Computed values

NaLaHf2O6 [Fm-3m] / GGA-PBEsol (remark: doubtful: it includes the strain energy of another functional's geometry) / formation energy -3.28 eV/atom
In2Mn2N3Cl3 [P-6m2] / r²SCAN (remark: doubtful: it includes the strain energy of another functional's geometry) / formation energy -0.31 eV/atom
Si2GeSb4 [P21/m] / PET-MAD-S 1.6 (machine-learned potential) / formation energy 0.38 eV/atom
Fe3Co [R-3m] / r²SCAN (remark: doubtful: it includes the strain energy of another functional's geometry) / formation energy -0.05 eV/atom